Computed values

Sr3WTe5 (Pm, no. 6) by r²SCAN → formation energy -1.37 eV/atom
ScV2Re3C4 (P63/mmc, no. 194) by r²SCAN → net magnetic moment 0.00 μB/atom
Cd2Sb2O7 (P21) by r²SCAN → volume 12.6 Å³/atom
Rb4KBaMg8Ga8(NO)F48·2H2O(1-10) surface (P1, no. 1) by r²SCAN → surface energy 0.53 J/m2